Computed values

- zinc blende GaAs (F$\bar{4}$3m), arsenic on the gallium site next to interstitial hydrogen (As$_{\mathrm{Ga}}$–H$_{\mathrm{i}}$), overall spin moment 1 μB when the defect charge is 0, 0 μB when it is -1: DFT-HSE06 (remark: one charge is never the lowest (negative U)) E(0/−1) - E$_{VBM}$ 1.08 eV, E$_{CBM}$ - E(0/−1) 0.27 eV
- A-type La$_{2}$O$_{3}$, substitutional chromium impurity at the lanthanum site (CrLa), overall spin moment 1 μB when the defect charge is +2, 2 μB when it is +1: DFT-r2SCAN (remark: this method missed its lab check) E(+2/+1) - E$_{VBM}$ 1.03 eV, E$_{CBM}$ - E(+2/+1) 3.20 eV
- wurtzite ZnO (P63mc), As on Zn's site, net spin 0 μB at charge +3 and 1 μB at charge +2: DFT-HSE06 (remark: one charge is never the lowest (negative U)) E(+3/+2) - E$_{VBM}$ 2.17 eV, E$_{CBM}$ - E(+3/+2) 0.38 eV
- bixbyite In$_{2}$O$_{3}$, substitutional nitrogen impurity at the oxygen site next to interstitial hydrogen (N$_{\mathrm{O}}$–H$_{\mathrm{i}}$), μ$_{tot}$(q = +1) = 1 μB, μ$_{tot}$(q = 0) = 0 μB, q = 0 in a metastable atomic configuration: DFT-HSE06 (remark: one charge is never the lowest (negative U)) E(+1/0) - E$_{VBM}$ 1.53 eV, E$_{CBM}$ - E(+1/0) 1.07 eV
- wurtzite GaN (P63mc), Ge on Ga's site next to Mn on Ga's site, in its lowest form at each charge: DFT-HSE06 (remark: not checked against measurements) E(+1/0) - E$_{VBM}$ 1.22 eV, dε(+1/0)/dP, referenced to the VBM 15 meV/GPa, shift per unit pressure of the (+1/0) trap depth measured from the conduction band edge, E$_{C}$ − E$_{T}$ 24 meV/GPa
- WO$_{3}$ (P2$_{1}$/c), substitutional platinum impurity at the tungsten site (PtW): DD-RSH-CAM (remark: spin-orbit coupling matters here, and is left out; a charge may not be stable; less sure for a partly filled d or f shell) E(+1/0) - E$_{VBM}$ 1.66 eV, E$_{CBM}$ - E(+1/0) 2.20 eV
- beta-Si$_{3}$N$_{4}$, silicon on the nitrogen site next to silicon on the nitrogen site (SiN–SiN), ground-state configuration in each charge state: DD-r2SCAN (remark: the pair may not be bound; not checked against measurements) E(+2/0) - E$_{VBM}$ 1.69 eV, dε(+2/0)/dP, referenced to the VBM 0 meV/GPa, shift per unit pressure of the (+2/0) trap depth measured from the conduction band edge, E$_{C}$ − E$_{T}$ 14 meV/GPa
- HfZrO$_{4}$ (P2$_{1}$), substitutional rhenium impurity at the zirconium site (ReZr), alloy with ordered site occupancies: DFT-HSE06 (remark: spin-orbit coupling matters here, and is left out; less sure for a partly filled d or f shell; the host's gap may be too narrow) E(+3/+2) - E$_{VBM}$ 1.61 eV, E$_{CBM}$ - E(+3/+2) 4.13 eV, E(+2/+1) - E$_{VBM}$ 1.90 eV, E$_{CBM}$ - E(+2/+1) 3.84 eV, E(+1/0) - E$_{VBM}$ 3.04 eV, E$_{CBM}$ - E(+1/0) 2.70 eV
- Mo adatom on free-standing monolayer MoSi$_{2}$N$_{4}$: r2SCAN+rVV10+SOC (remark: such values missed their lab check) E(+1/0) - E$_{VBM}$ 0.79 eV, E$_{CBM}$ - E(+1/0) 1.11 eV, ε(+1/0) vs. vacuum -4.69 eV
- monoclinic HfO2 (P21/c), La on Hf's site next to a vacancy of O, in its lowest form at each charge: DFT-r2SCAN (remark: not checked against measurements) E(+1/0) - E$_{VBM}$ 3.16 eV, dε(+1/0)/dP, referenced to the VBM 2 meV/GPa, shift per unit pressure of the (+1/0) trap depth measured from the conduction band edge, E$_{C}$ − E$_{T}$ 3 meV/GPa
- Se on S's site beside a vacancy of S across the layer in free-standing monolayer 2H-MoS2: dielectric-dependent range-separated hybrid r2SCAN (remark: such values missed their lab check) E(+1/0) - E$_{VBM}$ 0.15 eV, E$_{CBM}$ - E(+1/0) 2.60 eV, ε(+1/0) vs. vacuum -6.51 eV, E(0/−1) - E$_{VBM}$ 2.06 eV, E$_{CBM}$ - E(0/−1) 0.70 eV, ε(0/-1) vs. vacuum -4.60 eV
- sapphire (Al$_{2}$O$_{3}$), substitutional carbon impurity at the oxygen site (CO), overall spin moment 1 μB when the defect charge is +3, 0 μB when it is +2: DFT-r2SCAN (remark: it has rearranged away from the named sites; this method missed its lab check) E(+3/+2) - E$_{VBM}$ 1.54 eV, E$_{CBM}$ - E(+3/+2) 5.61 eV